Calculated properties

Calculations on GaInS2 [Pmn21, No. 31] with r2SCAN+rVV10 yield an energy of formation of -0.69 eV/atom.
Experiment gives BaO (Fm-3m) a formation enthalpy of -553.5 kJ/mol. With r2SCAN, we obtain for BaO [P63/mmc] an energy of formation of -2.75 eV/atom.
In the lab, K2SiF6 (Fm-3m) shows a formation enthalpy of -2956 kJ/mol (298 K). With r2SCAN, we obtain for cubic K2SiF6 an energy of formation of -3.42 eV/atom.
With r2SCAN+rVV10, we obtain for PdTeO3 [C2/m] an energy of formation of -0.82 eV/atom.
With r2SCAN, we obtain for RbK7ZnSn [R3m] an energy of formation of -0.07 eV/atom.
With r2SCAN, we obtain for RhCa2 [Fm-3m, No. 225] an energy of formation of -0.23 eV/atom.
Calculations on TlGaS2O8 [P321, No. 150] with r2SCAN yield an energy of formation of -1.53 eV/atom.
Calculations on Tl2SeCl6 [Fm-3m, No. 225] with r2SCAN+rVV10 yield an energy of formation of -0.89 eV/atom.
Calculations on Ga3Pd4Mg [Im-3m, No. 229] with r2SCAN yield an energy of formation of -0.65 eV/atom.
With r2SCAN, we obtain for Nb2Zr3Ge3B [Cmc21, No. 36] an energy of formation of -0.59 eV/atom.
With r2SCAN+rVV10, we obtain for BiGaRb2H2 [Imm2, No. 44] an energy of formation of -0.39 eV/atom.
Calculations on PdLi2H4 [Cmce, No. 64] with r2SCAN+rVV10 yield an energy of formation of -0.35 eV/atom.
With r2SCAN, we obtain for Li3KP [P-3m1, No. 164] an energy of formation of -0.53 eV/atom.
Calculations on GaAuMg [Pnma, No. 62] with r2SCAN yield an energy of formation of -0.44 eV/atom.
With r2SCAN, we obtain for PrPdZn4 [P-6m2] an energy of formation of -0.50 eV/atom.
Calculations on In4RbBr5 [P4, No. 75] with r2SCAN+rVV10 yield an energy of formation of -0.95 eV/atom.
Calculations on TiZrS4 [P2/m, No. 10] with r2SCAN yield an energy of formation of -1.62 eV/atom.
When BiSe (P-3m1) is measured, the formation enthalpy is -44 kJ/mol, or -0.228 eV/atom (298.15 K, solution calorimetry). Calculations on rock-salt BiSe with r2SCAN+rVV10 yield an energy of formation of -0.15 eV/atom.
Calculations on VSi [P213, No. 198] with r2SCAN yield an energy of formation of -0.45 eV/atom.
Calculations on ZnCs2F4 [I4/mmm, No. 139] with r2SCAN yield an energy of formation of -2.84 eV/atom.
Experiment gives LiF (rock-salt, Fm-3m) a formation enthalpy of -146.3 kcal/mol. Calculations on LiF [P42/mnm] with r2SCAN yield an energy of formation of -3.13 eV/atom.
Calculations on ZnCaAsH [R-3m, No. 166] with r2SCAN yield an energy of formation of -0.81 eV/atom.
Calculations on CoLiF4 [Cmmm, No. 65] with HSE06 yield an energy of formation of -2.55 eV/atom.
Calculations on ThLaP2 [R-3m, No. 166] with r2SCAN yield an energy of formation of -1.81 eV/atom.
With r2SCAN+rVV10, we obtain for VSb [Cmcm, No. 63] an energy of formation of -0.28 eV/atom.
In the lab, CaMg3C4O12 (R32) shows a formation enthalpy of -4529.6 kJ/mol (huntite, 298.15 K). Calculations on huntite CaMg3C4O12 with r2SCAN yield an energy of formation of -2.26 eV/atom.
Calculations on Au2HgI4 [C222, No. 21] with r2SCAN+rVV10 yield an energy of formation of -0.15 eV/atom.
With r2SCAN, we obtain for Al3B4N [R3m] an energy of formation of -0.29 eV/atom.
With r2SCAN+rVV10, we obtain for delafossite ScAgO2 [R-3m, No. 166] an energy of formation of -2.53 eV/atom.
With r2SCAN, we obtain for BiMn2Sb [P-6m2, No. 187] an energy of formation of -0.14 eV/atom.
With r2SCAN, we obtain for SrIr2B2 [Fddd] an energy of formation of -0.73 eV/atom.
Calculations on SbOI [P4/nmm, No. 129] with vdW-DF3-opt2 yield an energy of formation of -0.93 eV/atom.